DFT results

With GGA-PBEsol, we obtain for a free-standing 2D crystal of In3Sb3SeS2Te6 (remark: doubtful: the cell and its end members may not have kept one structure) a ΔE_mix vs. isostructural 2D InSbSeTe2 and 2D InSbSTe2 of -0.562 meV/atom.
With GGA-PBEsol, we obtain for a free-standing 2D crystal of In3Sb3Se2STe6 (remark: doubtful: the cell and its end members may not have kept one structure) a ΔE_mix vs. isostructural 2D InSbSeTe2 and 2D InSbSTe2 of -0.547 meV/atom.